{"formula": "OH-terminated amorphous SiO₂ (4.1 OH nm⁻²)", "case": "reaction [C7H17NO2Si]H* + Ru(EtCp)2 → [C7H17NO2Si]Ru(EtCp)* + EtCpH (Ru(EtCp)2 = bis(ethylcyclopentadienyl)ruthenium) at a full inhibitor layer of (3-aminopropyl)triethoxysilane (bound by APTES + H* → SiC7H18NO2* + C2H6O; 1.4 per nm²), in-plane cell area 1.45 nm², pressure of the gas 10 Pa", "xc": "transition-state theory on optB88-vdW//r2SCAN+rVV10", "remark": "not checked against measurements; an unconfirmed saddle; one patch of a glass that a learned potential made; the separated products may be too high; the slab has a lower form; with estimated vibrations", "log10 of the net rate per site in s⁻¹, ignoring competing reactions (150 °C)": -24.2, "log10 of the net rate per site in s⁻¹, ignoring competing reactions (250 °C)": -19.3, "log10 of the net rate per site in s⁻¹, ignoring competing reactions (350 °C)": -16.0}